Calculated properties

crystal & theory & result \\
\hline
charge-neutral OV centre in cubic (3C) SiC subjected to (+0.3, +0.3, 0)% strain & our DFT code (r2SCAN) & zero-phonon line energy 1.427 eV; Huang–Rhys vibronic coupling parameter S 1.92; 1/Γ$_{rad}$ 21.5 ns; Stark dipole moment along z -1.58 D \\
NV⁻ in 3C-SiC with cap Ge+Ge and back C at (−2, −2, −1)% strain & VASP (PBE, k-mesh) & zero-phonon line energy 0.9492 eV; 1/Γ$_{rad}$ 117 ns; Stark dipole moment along z 1.42 D \\
hBN with C on B(0,0) B(1,1) N(-1,-1) N(0,0) N(1,1) and O on N(-1,0) at (+2.5, +2.5)% strain & our DFT code (HSE06) & zero-phonon line energy 2.689 eV; Huang–Rhys vibronic coupling parameter S 0.858; 1/Γ$_{rad}$ 2.55 ns; E(triplet) − E(ground state) 2.46 eV \\